Computed values

ordered Sc0.125Ga0.875N in No. 8, Mg incorporated on the Ga sublattice, site 4b at 0.25 0.25 0.5 by DFT-HSE06 (remark: further charges may be stable) → ε(0/-1) − Ev 0.43 eV, Ec − ε(0/-1) 2.95 eV
zincblende ZnSe in No. 216, pair made of N incorporated on the Se sublattice and the Zn vacancy by DFT-r2SCAN (remark: the host may rearrange around N_Se–v_Zn(+1); N_Se–v_Zn can rearrange into a lower defect) → ε(+1/-2) − Ev 0.30 eV
Y4Se2S in R-3m, (10-11) surface, ending in half a plane of S over Y by r2SCAN+rVV10 → tensile surface stress τ averaged over in-plane directions 0.7 N/m
α-quartz SiO2 in No. 154, pair made of H in an interstitial position and H in an interstitial position by DFT-HSE06 (remark: H_i–H_i(+2) is lower with its parts further apart) → binding energy of the complex (H_i• + H_i• -> (H_i–H_i)••, positive if bound) -1.15 eV